Computed values

compound; space group; case; method; remark; result
YCrGe3; P63/mmc; spins alternating (0001) planes; DFT-r2SCAN; doubtful: it includes the strain energy of another functional's geometry; energy relative to the ferromagnetic start 134.6 meV per Cr atom
K2HgO2; I4/mmm; +1% uniaxial strain along [110], other dimensions held; PET-OMat-S (machine-learned potential); -; "energy relative to the unstrained cell 0.285 meV/atom; uniaxial stress, positive in tension 0.385 GPa"